r²SCAN predicts that MnFeIr₄Ga₂ (space group P4/mmm) has a Vzz at the Ir nucleus of -2.08 ×10²¹ V/m², a ηQ(Ir) of 0.79, a magnitude of the Ir quadrupole coupling constant of 41.0 MHz and a highest Ir NQR frequency of 22.5 MHz.